DFT results

| Compound | Space group | Method | Bulk resistivity times mean free path along the axis where the product is largest [×10⁻¹⁶ Ω m²] | Current spin polarization [%] |
|---|---|---|---|---|
| rhombohedral Ce3PaRb4S8 | R-3m | r²SCAN+rVV10 | 114 | 94 |